DFT results

r²SCAN gives B15Ta16 [C2] an electron mean free path–resistivity product λρ_0 of 28.7 10⁻¹⁶ Ω m², a best-axis ρλ product of 21.6 10⁻¹⁶ Ω m², a ρλ along the worst axis of 41.2 10⁻¹⁶ Ω m² and a charge-current spin polarization Pj (majority spin positive) of 0.00 %.
r²SCAN predicts that As2Fe2Ga [Pm] has an electron mean free path–resistivity product λρ_0 of 39.2 10⁻¹⁶ Ω m², a best-axis ρλ product of 34.6 10⁻¹⁶ Ω m², a ρλ along the worst axis of 48.6 10⁻¹⁶ Ω m² and a charge-current spin polarization Pj (majority spin positive) of 0.00 %.
r²SCAN gives O8Sb3Zn [Immm] an electron mean free path–resistivity product λρ_0 of 34.5 10⁻¹⁶ Ω m², a best-axis ρλ product of 30.1 10⁻¹⁶ Ω m², a ρλ along the worst axis of 42.1 10⁻¹⁶ Ω m² and a charge-current spin polarization Pj (majority spin positive) of 0.00 %.
r²SCAN predicts that La5Ir3 [I-4] has an electron mean free path–resistivity product λρ_0 of 77.9 10⁻¹⁶ Ω m², a best-axis ρλ product of 71.5 10⁻¹⁶ Ω m², a ρλ along the worst axis of 94.6 10⁻¹⁶ Ω m² and a charge-current spin polarization Pj (majority spin positive) of 0.00 %.
r²SCAN gives Ge2Th3 [P4/mbm] an electron mean free path–resistivity product λρ_0 of 19.5 10⁻¹⁶ Ω m², a best-axis ρλ product of 18.2 10⁻¹⁶ Ω m², a ρλ along the worst axis of 22.7 10⁻¹⁶ Ω m² and a charge-current spin polarization Pj (majority spin positive) of 0.00 %.
r²SCAN predicts that spinel LiNi2O4 has an electron mean free path–resistivity product λρ_0 of 23.8 10⁻¹⁶ Ω m², a best-axis ρλ product of 23.8 10⁻¹⁶ Ω m², a ρλ along the worst axis of 23.8 10⁻¹⁶ Ω m² and a charge-current spin polarization Pj (majority spin positive) of 0.00 %.
r²SCAN predicts that N3O13Ti10 [Cm] has an electron mean free path–resistivity product λρ_0 of 33.0 10⁻¹⁶ Ω m², a best-axis ρλ product of 14.7 10⁻¹⁶ Ω m², a ρλ along the worst axis of 191.7 10⁻¹⁶ Ω m² and a charge-current spin polarization Pj (majority spin positive) of 0.00 %.
r²SCAN predicts that NbO2Pt [P-6m2] has an electron mean free path–resistivity product λρ_0 of 25.4 10⁻¹⁶ Ω m², a best-axis ρλ product of 17.0 10⁻¹⁶ Ω m² and a charge-current spin polarization Pj (majority spin positive) of 0.00 %.
r²SCAN gives H5Hf4N [R3m] an electron mean free path–resistivity product λρ_0 of 20.0 10⁻¹⁶ Ω m², a best-axis ρλ product of 18.6 10⁻¹⁶ Ω m², a ρλ along the worst axis of 20.8 10⁻¹⁶ Ω m² and a charge-current spin polarization Pj (majority spin positive) of 0.00 %.
r²SCAN gives Cu11GeSe16Zn4 [R3m] an electron mean free path–resistivity product λρ_0 of 31.3 10⁻¹⁶ Ω m², a best-axis ρλ product of 26.2 10⁻¹⁶ Ω m², a ρλ along the worst axis of 51.3 10⁻¹⁶ Ω m² and a charge-current spin polarization Pj (majority spin positive) of 0.00 %.
r²SCAN gives AlFe5S8 [F-43m] an electron mean free path–resistivity product λρ_0 of 38.5 10⁻¹⁶ Ω m², a best-axis ρλ product of 38.5 10⁻¹⁶ Ω m², a ρλ along the worst axis of 38.5 10⁻¹⁶ Ω m² and a charge-current spin polarization Pj (majority spin positive) of -97 %.
r²SCAN+rVV10 predicts that PtTe6 [R-3] has an electron mean free path–resistivity product λρ_0 of 14.4 10⁻¹⁶ Ω m², a best-axis ρλ product of 14.0 10⁻¹⁶ Ω m², a ρλ along the worst axis of 14.6 10⁻¹⁶ Ω m² and a charge-current spin polarization Pj (majority spin positive) of 0.00 %.